Formula & Symmetry & Theory & Remark & Heat of formation [eV per atom] \\
\hline
CuMoTiZr & F-43m, no. 216 & LDA & - & -0.08 \\
M-type lutetium tantalate & C2/c, no. 15 & SevenNet-l3i5 (machine-learned potential) & - & -3.28 \\
Ca6PdSb2Au3 & Immm, no. 71 & r2SCAN+D3(BJ) & - & -0.94 \\
K3TaSeTe3 & R3m & PET-OMat-S (machine-learned potential) & - & -0.88 \\
SrFI & P4/nmm, no. 129 & r2SCAN & - & -3.23 \\
Ca2Sc2O5 & C2/m & r2SCAN+D3(BJ) & doubtful: it includes the strain energy of another functional's geometry & -3.58 \\
Al3Cu3Ir2NiHf3 & Imm2, no. 44 & MACE-MPA-0 (machine-learned potential) & - & -0.61 \\
Ti2ZrHfAs2 & I4mm, no. 107 & rMS-RPBEl & - & -0.99 \\
SnBaK4Se2Te2 & Pm, no. 6 & PBEsol+D3(BJ) & doubtful: it includes the strain energy of another functional's geometry & -0.95 \\
Al2InB2As5 & Cm & r2SCAN+rVV10 & - & -0.17 \\
InRe & P6/mmm, no. 191 & AM05 & - & 0.44 \\
CoRhMo2 & Pmmm, no. 47 & PBEsol & - & -0.09 \\